First-principles data

zinc-blende InP (F-43m), N on P's site next to O on P's site, charge -1; r2SCAN (remark: such values missed their lab check, which had only other elements; one k-point can split like atoms by about 0.3 eV); initial-state In 3d binding-energy shift from the perfect crystal (one atom 4.2 Å from the defect's centre, the higher in value of 2 sorts there) -0.03 eV; initial-state In 3d binding-energy shift from the perfect crystal (mean over 2 atoms 4.4 Å from the defect's centre, the lower in value of 2 sorts there) -0.32 eV; initial-state In 3d binding-energy shift from the perfect crystal (one atom 4.4 Å from the defect's centre, the higher in value of 2 sorts there) -0.19 eV; initial-state P 2p binding-energy shift from the perfect crystal (mean over 2 atoms 5.2 Å from the defect's centre) -0.21 eV; initial-state P 2p binding-energy shift from the perfect crystal (mean over 2 atoms 5.3 Å from the defect's centre) -0.15 eV; initial-state In 3d binding-energy shift from the perfect crystal (mean over 2 atoms 5.5 Å from the defect's centre) -0.28 eV